Calculated properties

Mg2Pd2Ga(1 0 1) surface in C2/c by r²SCAN -> E_surf 1.07 J m⁻²
Hf4AlP(3 2 1) surface in I422 by r²SCAN -> E_surf 2.29 J m⁻²
BiScS3(11-26) surface in R3c by r²SCAN -> E_surf 0.56 J m⁻²
Si5O(PO4)6(0001) surface in R-3 by r2SCAN+rVV10 (remark: may be polar) -> E_surf 1.67 J m⁻²
In3AlBi4 in P-43m, (100) surface by r²SCAN -> E_surf 0.42 J m⁻²
Sc3AsS2(1 0 3) surface in Immm by r²SCAN -> E_surf 0.65 J m⁻²
CaYAlSiO6(2 0 -1) surface in Pc by r²SCAN -> E_surf 1.53 J m⁻²
TlPr3O6 in Ia-3, (111) surface by r²SCAN -> E_surf 0.72 J m⁻²